First-principles data

According to DFT (LDA), a Vac_O (q = 0) center in calcite (CaCO₃) (30-atom cell, μi = μi(pure element)) (remark: doubtful: it includes the strain energy of another functional's geometry) has a formation enthalpy of 5.6 eV.

According to PET-OMat-S (machine-learned potential), a neutral B vacancy (site 1 of 2) in ReRuB4 (P-6m2) (24-atom cell, from the pure elements) has a formation enthalpy of 1.9 eV.

According to DFT-PBE, an Al_As (q = 0) center (site 1 of 5) in Ga₄Al₄P₃As₅ (Pm, #6) (32-atom cell, μi = μi(pure element)) (remark: doubtful: it includes the strain energy of another functional's geometry) has a formation enthalpy of 3.0 eV.

According to PET-OMat-S+D3(BJ) (machine-learned potential), a neutral Mo vacancy (next to 3 S, 2 Se and 1 Te) in Mo4S3Se4Te (Pm) (24-atom cell, from the pure elements) has a formation enthalpy of 4.9 eV.

At the DFT-PBEsol level, an Oᵢ (q = 0) center in Zr₃MoC₄ (R3̄m, #166) (32-atom cell, μi = μi(pure element)) shows a formation enthalpy of 0.5 eV.

According to MS2, a Vac_Si (q = 0) center (site 6 of 8) in GeSi₈C₃ (P3m1, #156) (36-atom cell, μi = μi(pure element)) (remark: doubtful: it includes the strain energy of another functional's geometry) has a formation enthalpy of -1.6 eV.

According to DFT (r2SCAN), a Vac_Ge (q = 0) center in ordered Ge₀.₂₅Si₀.₇₅O₂ (P2/m, #10) (48-atom cell, μi = μi(pure element)) (remark: doubtful: it includes the strain energy of another functional's geometry) has a formation enthalpy of 11.9 eV.

According to DFT (r2SCAN), a B_Fe (q = 0) center in Fe₂B (I4/mcm, #140) (24-atom simulation cell, Fe-rich chemical potentials) (remark: doubtful: it includes the strain energy of another functional's geometry) has a formation enthalpy of 2.6 eV.

According to DFT-PBE, a Vac_Ge (q = 0) center (next to 6 Fe and 3 Sc) in ScFeGe (P31m, #157) (27-atom cell, μi = μi(pure element)) has a formation enthalpy of 2.3 eV.

According to PBE+D3(BJ), a Gaᵢ (q = 0) center in InGaAl₂O₆ (R3, #146) (40-atom cell, μi = μi(pure element)) (remark: doubtful: it includes the strain energy of another functional's geometry) has a formation enthalpy of 6.5 eV.

According to DFT (r2SCAN), a neutral Ge-on-Si antisite (site 5 of 5) in GeSi5N8 (Pm) (28-atom cell, from the pure elements) (remark: doubtful: it includes the strain energy of another functional's geometry) has a formation enthalpy of 2.8 eV.

According to DFT (r2SCAN), a neutral O vacancy (next to 2 Zr) in K2ZrO3 (Pnma) (24-atom cell, from the pure elements) has a formation enthalpy of 6.6 eV.

According to DFT (r2SCAN), a neutral Sn vacancy (site 4 of 4) in SnC (R3m) (32-atom cell, C-rich) has a formation enthalpy of 6.0 eV.

At the DFT (r2SCAN) level, a Mg_Ti (q = 0) center in Mg₂TiSiO₆ (R3, #146) (40-atom cell, μi = μi(pure element)) shows a formation enthalpy of 6.9 eV.

At the rev-vdW-DF2 level, a Vac_Ge (q = 0) center (next to 1 Ge) in Ba₅Ge₃ (P4/ncc, #130) (32-atom simulation cell, Ba-rich chemical potentials) (remark: doubtful: it includes the strain energy of another functional's geometry) shows a formation enthalpy of 0.2 eV.

According to SevenNet-l3i5 (machine-learned potential), a neutral Sn interstitial in SnGe3Si2N8 (C2) (28-atom cell, from the pure elements) has a formation enthalpy of 6.2 eV.

At the MACE-MPA-0 (machine-learned potential) level, a neutral Zr vacancy in ZrW2 (Fd-3m) (24-atom cell, W-rich) shows a formation enthalpy of 4.8 eV.

At the DFT-PBE level, a Hᵢ (q = 0) center in NbN (I4₁md, #109) (36-atom simulation cell, N-rich chemical potentials) shows a formation enthalpy of 1.3 eV.

At the vdW-DF level, a Vac_O (q = 0) center (next to 4 Mg and 2 Zn) in ordered Mg₀.₈Zn₀.₂O (C2/m, #12) (30-atom cell, μi = μi(pure element)) (remark: doubtful: it includes the strain energy of another functional's geometry) shows a formation enthalpy of 5.9 eV.

According to DFT (LDA), a Vac_Si (q = 0) center in bridgmanite (MgSiO₃) (40-atom cell, μi = μi(pure element)) has a formation enthalpy of 14.7 eV.

According to DFT-PBE, a Va_O (q = 0) center (site 8 of 8) in TaNbV₂O₁₀ (Pm, #6) (28-atom cell, μi = μi(pure element)) has a formation enthalpy of 2.3 eV.

According to DFT (LDA), a Vac_S (q = 0) center (6-fold site) in Ti₂OSSe (P6̄m2, #187) (30-atom cell, μi = μi(pure element)) (remark: doubtful: it includes the strain energy of another functional's geometry) has a formation enthalpy of 4.8 eV.

At the DFT-PBEsol level, a Va_V (q = 0) center in Heusler VCo₂Al (32-atom cell, μi = μi(pure element)) shows a formation enthalpy of 2.3 eV.

At the DFT-PBE level, a Liᵢ (q = 0) center in GeSi₁₁ (C2, #5) (36-atom simulation cell, Si-rich chemical potentials) shows a formation enthalpy of 0.3 eV.

At the DFT-PBEsol level, a Vac_S (q = 0) center (site 1 of 6) in CdZn₅S₆ (P3m1, #156) (36-atom cell, μi = μi(pure element)) shows a formation enthalpy of 3.7 eV.

According to DFT (r2SCAN), a neutral Ni-on-Al antisite (site 2 of 2) in PtNiAl2 (I4/mmm) (32-atom cell, from the pure elements) has a formation enthalpy of 1.4 eV.

At the MACE-MPA-0+D3(BJ) (machine-learned potential) level, a Hᵢ (q = 0) center in Zn₂SiO₄-II (28-atom cell, μi = μi(pure element)) shows a formation enthalpy of 0.5 eV.

According to DFT (LDA), a neutral Cl vacancy in CaFCl (P4/nmm) (under +0.75% of biaxial strain in the (001) plane, 24-atom cell, from the pure elements) has a formation enthalpy of 4.9 eV.

At the DFT-PBEsol level, a Vac_O (q = 0) center (site 8 of 8) in ordered Zr₀.₂₅Ti₀.₇₅O₂ (Pm, #6) (24-atom cell, μi = μi(pure element)) shows a formation enthalpy of 5.6 eV.

At the DFT-PBE level, a neutral Al-on-Ga antisite in GaAlP2 (R3m) (28-atom cell, from the pure elements) shows a formation enthalpy of -0.4 eV.

According to PBE+D3(BJ), a Vac_Se (q = 0) center in ordered GaTe₀.₅Se₀.₅ (P6̄m2, #187) (32-atom cell, μi = μi(pure element)) has a formation enthalpy of 3.1 eV.

At the DFT-PBEsol level, a neutral O vacancy in Zr4Al2CO (P-3m1) (32-atom cell, from the pure elements) shows a formation enthalpy of 5.3 eV.